Calculated properties

| Formula | Space group | Case | Method | Defect formation energy without geometry optimisation [eV] | Total magnetic moment change ΔM [μ_B] |
|---|---|---|---|---|---|
| cubic BaFeO3 | Pm-3m | neutral O vacancy, O-rich | r2SCAN+U | 1.71 | 1.7 |
| triclinic ordered Hf0.875Zr0.125O2 | P1 | neutral vacancy on the O sublattice (VO), 1a site (0.68, 0.43, 0.3), O-rich conditions | r²SCAN | 6.60 | 0.0 |